crystal  theory  remark  result
glassy indium tin oxide (In0.51Sn0.49O1.745)  r2SCAN+rVV10  a learned potential made the glass  density 6.81 g/cm³
glassy Si-Al-O-N (cation ratio Si:Al = 65:35, N/(N+O) = 0.22)  r2SCAN+rVV10  a learned potential made the glass  density 2.730 g/cm³; Young's modulus 131.028 GPa; mean coordination of the cations 4.110; mean bond length 1.719 Å; formation energy -2.544 eV/atom
amorphous Fe73B20Ni7  r2SCAN  a learned potential made the glass  density 7.435 g/cm³; mean coordination 12.155; mean bond length 2.460 Å; formation energy 0.012 eV/atom
amorphous As49Sb16S22Se13  r2SCAN+rVV10  a learned potential made the glass  density 4.485 g/cm³; Young's modulus 21.357 GPa; mean coordination 2.710; mean bond length 2.492 Å; formation energy -0.012 eV/atom